{"compound": "B-Nb2O5", "system": "B incorporated on the Nb sublattice", "method": "hybrid DFT (HSE06)", "distance from the B atom to its nearest neighbour, O (charge +3) [Å]": 1.36, "displacement of the B atom from the lattice site (charge +3) [Å]": 1.54, "distance from the B atom to its nearest neighbour, O (charge +2) [Å]": 1.36, "displacement of the B atom from the lattice site (charge +2) [Å]": 1.57, "distance from the B atom to its nearest neighbour, O (charge -2) [Å]": 1.34, "displacement of the B atom from the lattice site (charge -2) [Å]": 1.16}